Computed values

## monoclinic Sn4SSeTe2 in Pm
rev-vdW-DF2 results
mean distance from the Sn site to its 3 nearest neighbours: 2.877 Å